Calculated properties

HSE06 gives tin at the indium position in ZnInAsTe (R3m, no. 160) a (+/0) thermodynamic transition level above the valence band edge of 1.01 eV and a (+/0) thermodynamic transition level below the conduction band edge of 0.00 eV.